Task: estimate the harmonic transition-state theory on rev-vdW-DF2 result for the reaction Mo((CH3)3CN)2(N(CH3)2)2* → Mo(CH3C(CH2)(CH3)N)((CH3)3CN)(N(CH3)2)2* + H* on Mo(321) precovered with 9.0 NH per nm² (1.67 nm² cell) (remark: this method missed its lab check on clean surfaces' barriers; the barrier may be far too high, as the path may not begin at the reactant's lowest pose; the search may have missed a lower arrangement of the layer; any barrier to entering the layer is left out; may be too fast, as any rise to the separated fragments isn't counted).
Answer: log10 of the reaction probability per collision from the gas (300 °C, if the layer doesn't block it) -7.8

Task: estimate the DD-PBE0 on HSE06 geometries result for substitutional Li in diamond (carbon) (charge -1, spin 1, about Cs symmetry, nucleus: C with 4 C at 1.53 to 1.55 Å, 2.38 Å from the atom with the most spin, mean of 2 alike).
Answer: isotropic ¹³C hyperfine coupling a 12.9 MHz, axial ¹³C hyperfine coupling b (A∥ = a + 2b) 2.28 MHz and net spin on the atom (in its Voronoi cell) 0.033 electrons